| crystal | space group | system | experiment | theory | remark | result |
|---|---|---|---|---|---|---|
| Y2NiZn | P4/mmm | (110) surface, 7.2 Å film | - | HISS | - | workfunction 3.35 eV |
| Mg4 Rb1 Sb3 | P4/mmm | neutral native Rb interstitial, 32-atom cell | - | r²SCAN | - | maximum host-atom displacement 1.467 angstrom |
| Ga1 La1 Pd1 | P-6m2 | neutral native Pd interstitial, 36-atom cell, from the pure elements | - | PBEsol | doubtful | ΔEf -0.08 eV |
| Ni7 V6 | R-3m | neutral vanadium-site vacancy (14-fold site), 52-atom cell | - | r²SCAN | doubtful | maximum host-atom displacement 1.091 angstrom |
| Nb1 Ti5 | Amm2 | (010) surface plane, 9.8 Å film | - | r2SCAN+SOC | - | workfunction 3.34 eV |
| ordered Ga0.8Al0.2P | R3m | - | - | AM05 | - | calculated smallest direct gap 1.829 eV |
| Rh1 V4 | C2/m | - | - | r2SCAN-L | - | mean density of states in a window of roughly ±0.2 eV centred on EF 0.848 states/eV per atom |
| C1 N1 V1 Zr1 | R-3m | neutral Zr on the vanadium site, 32-atom cell, from the pure elements | - | PBEsol | - | ΔEf -1.43 eV |
| Hf2 Pt2 Sc1 | P4/mbm | - | - | HSE06 | - | mean density of states in a window of roughly ±0.4 eV centred on EF 0.685 states/eV per atom |
| F6 Rb2 Tc1 | P-3m1 | neutral Rb-site vacancy, 27-atom cell, from the pure elements | - | PBEsol | - | ΔEf 3.23 eV |
| C2 Hf3 O1 | C2/m | - | - | r²SCAN | - | formation energy from the elements -1.77 eV/atom |
| N1 O5 Sc5 | C2/m | (100) surface plane, 9.4 Å film | - | HISS | doubtful: it includes the strain energy of another functional's geometry | surface formation energy 2.51 J/m2 |
| H3 Na1 O2 | Pbca | two-dimensional (2D) nanosheet, 1 layer | - | r2SCAN+D3(BJ)-ATM | - | cleaving energy 0.36 J/m2 |
| Au1 Ir2 Ta2 | P4/mbm | - | - | SevenNet-l3i5 (machine-learned potential) | - | second-order elastic constant C44 60.14 GPa; Poisson's ratio νH in the Hill approximation 0.418 |
| 2H-SnS2 | P-3m1 | Li substituting for Sn, 11.1% Li | undoped SnS2 (CdI2 type, berndtite, P-3m1): band gap 2.2 eV | HISS | doubtful: the cells may be in different spin or electronic states, so their differences needn't come from the stated change | calculated largest Eg near the Fermi energy 0.869 eV; calculated energy separation between the highest filled and lowest empty states 0.036 eV; total spin moment per cell 2.999 μB; largest on-site spin moment 0.422 μB |
| Ag3 Ga4 Sr1 | P4/mmm | - | - | mBEEF | - | mean density of states in a window of roughly ±0.4 eV centred on EF 0.383 states/eV per atom |
| Hf5 Ru4 Zn1 | P4/mmm | (101) surface plane, 12.6 Å film | - | r²SCAN | - | workfunction 3.79 eV |
| Ge1 Si2 Ti5 | Fmmm | neutral Ti-site vacancy (11-fold site), 32-atom cell | - | r²SCAN | - | mean density of states in a window of roughly ±0.4 eV centred on EF 0.968 states/eV per atom |
| Al2 Ga3 N2 P3 | Cm | N-site As (next to 2 Al and 2 Ga), 1 in 6 | - | BEEF-vdW | - | calculated largest Eg near the Fermi energy 0.658 eV; calculated energy separation between the highest filled and lowest empty states 0.658 eV |
| Na2 Nb1 O4 Tl1 | I-42m | - | - | DD-r2SCANH | - | calculated largest Eg near the Fermi energy 5.573 eV; calculated energy separation between the highest filled and lowest empty states 5.573 eV |
| Co5 Ti1 | Cmmm | - | - | optB88-vdW | - | net magnetic moment μ 0.89 Bohr magnetons per atom |
| Bi2 S4 Sb4 Te5 | Cm | two-dimensional (2D) nanosheet, 2 layers | - | HSE12+SOC | - | E_vac − E_CBM 4.92 eV |
| ordered Cs1.5Rb0.5AgBi | Pm | Cs-site K (site 1 of 3), 8.33% K | - | HSE06 | - | a 7.152 angstrom; b 6.908 angstrom; length of lattice vector c 7.361 angstrom; doped-site bond distance d_avg, averaged over the 15 nearest neighbours 4.207 angstrom; volume change per atom -1.134 % |
| Au5 Bi4 Cu1 | I4 | (110) surface plane, 12.1 Å film | - | HSE06 | - | calculated Eg 0.00 eV |
| Mg3 S7 Zn4 | Cm | neutral Zn-site vacancy (site 3 of 4), 42-atom cell, from the pure elements | - | LDA | doubtful: it includes the strain energy of another functional's geometry | ΔEf 4.56 eV |
| chalcopyrite ZnSnAs2 | I-42d | Zn-site Co, 1 in 10 | - | r²SCAN | - | a 5.852 angstrom; length of lattice vector c 11.75 angstrom; doped-site bond distance d_avg, averaged over the 4 nearest neighbours 2.391 angstrom; volume change per atom -0.465 % |
| Li2 O1 | Fm-3m | O-site H, 1 in 16 | - | MACE-MPA-0 (machine-learned potential) | - | substitution energy 4.77 eV |
| Ca1 H4 Pt1 | Immm | (100) surface plane, 7.7 Å film | - | PBEsol | - | surface formation energy 0.58 J/m2 |
| Se1 Te2 | - | two-dimensional (2D) nanosheet | - | r²SCAN | doubtful | valence band maximum below the vacuum level 5.90 eV |
| ZrPdIn2 | Cmcm | (001) surface, 6.9 Å film | - | r²SCAN | - | surface formation energy 1.50 J/m2 |
| InCuGa2O4 | P-6m2 | - | - | PBEsol | - | softest optical mode frequency at q = 0 (negative if unstable) 47.76 cm-1 |
| Pt1 Sc6 Te2 | P31m | - | - | optB88-vdW | - | mean density of states in a window of roughly ±0.4 eV centred on EF 1.119 states/eV per atom |